With PBEsol, we obtain for AsFrMn in P4/nmm, no. 129 a formation energy from the elements of -0.29 eV per atom.